Calculated properties

crystal & symmetry & functional & result \\
\hline
monoclinic K$_4$Ti$_4$OI$_{12}$ & Cm, No. 8 & r2SCAN+U+rVV10 & elastic constant C$_{44}$ 1.5 GPa; elastic constant C$_{55}$ 9.8 GPa; elastic constant C$_{66}$ 3.0 GPa; elastic constant C$_{15}$ 0.8 GPa; elastic constant C$_{25}$ 0.0 GPa; elastic constant C$_{35}$ -1.1 GPa \\
orthorhombic platinum indium boride Pt$_7$InB$_2$ & C222, No. 21 & r2SCAN meta-GGA & elastic constant C$_{11}$ 312 GPa; elastic constant C$_{12}$ 174 GPa; elastic constant C$_{13}$ 229 GPa; elastic constant C$_{22}$ 316 GPa; elastic constant C$_{23}$ 174 GPa; elastic constant C$_{33}$ 314 GPa \\
monoclinic Zr$_4$PSe$_5$ & C2/m, No. 12 & r2SCAN meta-GGA & elastic constant C$_{44}$ 50.3 GPa; elastic constant C$_{55}$ 31.0 GPa; elastic constant C$_{66}$ 41.9 GPa; elastic constant C$_{15}$ 4.7 GPa; elastic constant C$_{25}$ -10.0 GPa; elastic constant C$_{35}$ -10.5 GPa \\
Ag2MnSbSe4 & Pmn21 & r2SCAN+rVV10 & elastic constant C$_{11}$ 59.2 GPa; elastic constant C$_{12}$ 46.9 GPa; elastic constant C$_{13}$ 42.7 GPa; elastic constant C$_{22}$ 50.5 GPa; elastic constant C$_{23}$ 32.7 GPa; elastic constant C$_{33}$ 57.6 GPa \\
tetragonal ordered YMg$_{0.5}$Zn$_{1.5}$Ga$_2$ & P$\bar{4}$m2, No. 115 & r2SCAN meta-GGA & elastic constant C$_{11}$ 133 GPa; elastic constant C$_{12}$ 49.1 GPa; elastic constant C$_{13}$ 51.7 GPa; elastic constant C$_{33}$ 145 GPa; elastic constant C$_{44}$ 53.3 GPa; elastic constant C$_{66}$ 53.7 GPa \\
MgCu2Au & Pmmn & r2SCAN meta-GGA & elastic constant C$_{11}$ 207 GPa; elastic constant C$_{12}$ 79.1 GPa; elastic constant C$_{13}$ 74.0 GPa; elastic constant C$_{22}$ 175 GPa; elastic constant C$_{23}$ 97.5 GPa; elastic constant C$_{33}$ 166 GPa \\
ZrTiAs2Te2 & Imm2 & r2SCAN meta-GGA & elastic constant C$_{44}$ 65.8 GPa; elastic constant C$_{55}$ 89.4 GPa; elastic constant C$_{66}$ 53.8 GPa \\
monoclinic magnesium manganese fluoride MgMnF$_4$ & P2$_1$/c, No. 14 & r2SCAN+U & elastic constant C$_{44}$ 53.6 GPa; elastic constant C$_{55}$ 41.0 GPa; elastic constant C$_{66}$ 71.8 GPa; elastic constant C$_{15}$ 17.4 GPa; elastic constant C$_{25}$ -6.5 GPa; elastic constant C$_{35}$ 18.2 GPa \\